First-principles data

Within HSE06 with spin–orbit coupling, the AlAs–AlP₀.₁₈₇₅As₀.₈₁₂₅ heterointerface, pseudomorphic on AlP₀.₆₈₇₅Sb₀.₃₁₂₅(001) is found to have a conduction-band offset (second layer minus the first layer) of -0.111 eV, a valence-band offset (first layer minus the second layer) of 0.057 eV, a theoretical energy gap of the first layer of 1.966 eV and a theoretical energy gap of the second layer of 1.912 eV. Within HSE06 with spin–orbit coupling, ZnO/Mg0.125Zn0.875O on In0.125Ga0.875N(0001) is found to have a conduction-band offset (second layer minus the first layer) of 0.168 eV, a theoretical energy gap of the first layer of 2.471 eV and a theoretical energy gap of the second layer of 2.742 eV. Within HSE06 with spin–orbit coupling, MgS0.3125Se0.6875/CdS0.625Se0.375 on InP(001) is found to have a conduction-band offset (second layer minus the first layer) of -1.305 eV, a valence-band offset (first layer minus the second layer) of -0.612 eV, a theoretical energy gap of the first layer of 3.653 eV and a theoretical energy gap of the second layer of 1.736 eV. the In₀.₅Al₀.₅As₀.₉₃₇₅P₀.₀₆₂₅–InP heterointerface, pseudomorphic on InP(001) was studied in HSE06 with spin–orbit coupling, where its conduction-band offset (second layer minus the first layer) equals -0.247 eV, its valence-band offset (first layer minus the second layer) equals 0.160 eV, its theoretical energy gap of the first layer equals 1.471 eV and its theoretical energy gap of the second layer equals 1.384 eV. Within a dielectric-dependent hybrid with spin–orbit coupling, the LaSc₀.₂₅Ga₀.₇₅O₃–Na₀.₅K₀.₅TaO₃ heterointerface, pseudomorphic on SrTiO₃(001) (remark: this method failed a lab check: barrier for electrons) is found to have a conduction-band offset (second layer minus the first layer) of -2.663 eV. Within HSE06 with spin–orbit coupling, In0.4375Al0.5625As0.75Sb0.25/InP on InP(001) is found to have a conduction-band offset (second layer minus the first layer) of -0.381 eV, a valence-band offset (first layer minus the second layer) of 0.518 eV, a theoretical energy gap of the first layer of 1.247 eV and a theoretical energy gap of the second layer of 1.384 eV. Within HSE06 with spin–orbit coupling, the Ge₀.₂₁₈₇₅Si₀.₇₈₁₂₅–Sn₀.₁₂₅Si₀.₈₇₅ heterointerface, pseudomorphic on Si₀.₇₅Ge₀.₂₅(001) is found to have a conduction-band offset (second layer minus the first layer) of -0.057 eV, a valence-band offset (first layer minus the second layer) of -0.245 eV, a theoretical energy gap of the first layer of 1.023 eV and a theoretical energy gap of the second layer of 0.721 eV. Within a dielectric-dependent hybrid with spin–orbit coupling, the LaScO₃–SrHf₀.₅Zr₀.₅O₃ heterointerface, pseudomorphic on SrZrO₃(001) (remark: this method failed a lab check: barrier for electrons) is found to have a conduction-band offset (second layer minus the first layer) of -0.461 eV.